First-principles data

TlGaSeTe in P4/mbm
functional: AM05
remark: doubtful: it includes the strain energy of another functional's geometry
energy relative to the Fmmm order: -3.017 meV/atom

ordered GaTe<sub>0.5</sub>Se<sub>0.5</sub> in P4<sub>2</sub>/mcm
functional: DFT-PBEsol
remark: doubtful: it includes the strain energy of another functional's geometry
energy relative to the Fmmm order: -4.951 meV/atom